Simulation summary

## orthorhombic ReVB2 (rhenium vanadium boride) (Amm2)
SOGGA11 results
formation energy from the elements: -0.48 eV/atom

## ScGeSe3 (Cmc21), -0.5% biaxial strain in the (010) plane
rVV10 results
atomic volume: 24.7 Å3/atom

## Nb5Al (Cmmm)
SevenNet-l3i5 (machine-learned potential) results
formation energy from the elements: -0.08 eV/atom

## Y2BiO2 (I4/mmm)
PET-OMat-S (machine-learned potential) results
lowest optical-branch frequency at the BZ center (negative for an imaginary mode): 58.64 cm⁻¹

## KY2NbO6 (C2/m)
LDA results
calculated Eg: 3.65 eV

## hexagonal Sc2N (scandium nitride) (P63mc)
PET-OMat-S (machine-learned potential) results
remark: without LO-TO splitting
highest phonon wavenumber at q = 0 (without LO–TO splitting): 456 cm⁻¹

## hexagonal NaAcSbH (P-6m2), uniaxial strain ∥ [0001]: -1%
rVV10 results
lowest optical-branch frequency at the BZ center (negative for an imaginary mode): 68.90 cm⁻¹

## triclinic intermetallic TaMo4 (P-1)
BEEF-vdW results
calculated Eg: 0.00 eV